First-principles data

formula  space group  method  atomic volume [Å³ per atom]
Hf4FeGa  P4/mcc, No. 124  SevenNet-0 (machine-learned potential)  19